{"compound": "Pm-3m SrTiO3(100) on Fm-3m CaO(100)", "method": "r²SCAN+rVV10 with HSE06 band edges", "valence offset (film less substrate) [eV]": 0.350, "conduction offset (film less substrate) [eV]": -1.63}
{"compound": "Ba7O24Pb4SrTi4", "space_group": "P-43m", "method": "HSE06", "theoretical band gap with spin-orbit coupling [eV]": 3.03}
{"compound": "tetragonal SrHCl (001)/orthorhombic LaAsTe (100) interface, lattice match 3", "method": "r²SCAN+rVV10 with HSE06 band edges", "valence offset (film less substrate) [eV]": -4.01, "conduction offset (film less substrate) [eV]": 0.573}
{"compound": "HfN5Y4", "space_group": "I4/m", "method": "r2SCAN", "density [g/cm³]": 7.23, "energy above competing phases [meV/atom]": 13, "cohesive energy [eV/atom]": 6.66, "states at Fermi level [per eV per atom]": 0.14}